Mg₂ZnCdTe₄ in Pm, +1.2% biaxial strain in the (001) plane by PBEsol → softest optical mode frequency at q = 0 (negative if unstable) 32.79 cm^-1, average ε_∞ 7.017, n_∞ (orientational average) 2.649
HfTiN₂ in I4₁/amd by r²SCAN → bulk resistivity at room temperature 27.2 μΩ-cm
K₂CaCl₄ in C2/m, +2% biaxial strain in the (010) plane by HSE06+BSE → binding energy of the lowest zero-momentum exciton 1.085 eV, energy of the first bright exciton 5.325 eV, refractive index n at 589 nm with electron-hole interaction 1.744
W₄C₃ in Cmmm by SCAN+rVV10 → V/N 11.1 Å3/atom